Computed values

α-Al₂O₃, complex formed by a Cl atom occupying an O lattice site and interstitial H (Cl_O–Hᵢ), defect charge +1, electron spin 1/2, point symmetry ~C1 by HSE06 (remark: this charge is never the stable one) => net spin on all the Al atoms 0.02 electrons, net spin on all the Cl atoms 0.00 electrons, net spin on all the H atoms 0.64 electrons, net spin on all the O atoms 0.34 electrons
wurtzite AlN (P6₃mc), Al-on-N antisite defect (AlN), defect charge +3, electron spin 1/2, point symmetry ~C1 by DD-PBE0 on HSE06 geometries (remark: this charge is never the stable one) => net spin on all the Al atoms 0.71 electrons, net spin on all the N atoms 0.28 electrons
diamond cubic Si (Fd3̄m), complex formed by a substitutional Al dopant and interstitial C (Al_Si–Cᵢ), defect charge 0, electron spin 1/2, point symmetry close to C_2v by DD-PBE0 on HSE06 geometries => net spin on all the Al atoms 0.01 electrons, net spin on all the C atoms 0.52 electrons, net spin on all the Si atoms 0.47 electrons
anatase TiO₂ (I4₁/amd), Al atom occupying a Ti lattice site (AlTi), spin-1/2 center with charge 0, near-Cs symmetry by PBEsol on HSE06 geometries (remark: a lower, rearranged state exists) => net spin on all the Al atoms -0.01 electrons, net spin on all the O atoms 1.05 electrons, net spin on all the Ti atoms -0.05 electrons
beta-Si₃N₄, Al atom occupying a Si lattice site (AlSi), spin-1/2 center with charge 0, near-Cs symmetry by HSE06 => net spin on all the Al atoms 0.00 electrons, net spin on all the N atoms 1.00 electrons, net spin on all the Si atoms 0.00 electrons
sinoite (Si₂N₂O), complex formed by an Al atom occupying a Si lattice site and an O-site vacancy (AlSi–VO), defect charge 0, electron spin 1/2, point symmetry ~C1 by HSE06 (remark: this charge is never the stable one) => net spin on all the Al atoms 0.20 electrons, net spin on all the N atoms 0.30 electrons, net spin on all the O atoms 0.02 electrons, net spin on all the Si atoms 0.47 electrons
wurtzite GaN (P63mc), Al on Ga's site next to a vacancy of Ga, charge 0, spin 3/2, about Cs symmetry by DD-PBE0 on HSE06 geometries => net spin on all the Al atoms 0.00 electrons, net spin on all the Ga atoms -0.04 electrons, net spin on all the N atoms 3.04 electrons
m-HfO₂, complex formed by an Al atom occupying a Hf lattice site and a N atom occupying an O lattice site (AlHf–NO), net charge -1, electron spin 1/2, host O site with 3 bonds to Hf averaging 2.08 Å, symmetry close to C1 by r²SCAN on HSE06 geometries (remark: this charge is never the stable one) => net spin on all the Al atoms -0.01 electrons, net spin on all the Hf atoms 0.00 electrons, net spin on all the N atoms 0.86 electrons, net spin on all the O atoms 0.14 electrons
InGaZnO₄ (P2/m), complex formed by an Al atom occupying a Ga lattice site and interstitial F (Al_Ga–Fᵢ), Ga/Zn order: rows, net charge: +2, spin: 3/2, symmetry: ~C1 by DD-PBE0 on HSE06 geometries => net spin on all the Al atoms -0.01 electrons, net spin on all the F atoms 0.03 electrons, net spin on all the Ga atoms -0.04 electrons, net spin on all the In atoms -0.01 electrons, net spin on all the O atoms 3.00 electrons, net spin on all the Zn atoms 0.03 electrons
β-Ga2O3 (C2/m), Al on Ga's site next to interstitial O, charge -1, spin 1/2, on the Ga site with 6 O at a mean 2.00 Å, about C1 symmetry by DD-PBE0 on HSE06 geometries (remark: this charge is never the stable one) => net spin on all the Al atoms 0.00 electrons, net spin on all the Ga atoms -0.03 electrons, net spin on all the O atoms 1.03 electrons
alpha-quartz SiO₂ (P3₂21), Al atom occupying a Si lattice site (AlSi), charge state +1, total spin 1, approximate point group C2 by PBEsol on HSE06 geometries (remark: HSE06, which gave the structure, may spread the hole too far) => net spin on all the Al atoms -0.01 electrons, net spin on all the O atoms 2.04 electrons, net spin on all the Si atoms -0.03 electrons
HfZrO4 (Pc), Al on Hf's site, polar orthorhombic phase, Hf and Zr in alternate (001) planes, charge 0, spin 1/2, about C1 symmetry by PBEsol on HSE06 geometries (remark: a lower, rearranged state exists) => net spin on all the Al atoms -0.01 electrons, net spin on all the Hf atoms -0.01 electrons, net spin on all the O atoms 1.03 electrons, net spin on all the Zr atoms -0.01 electrons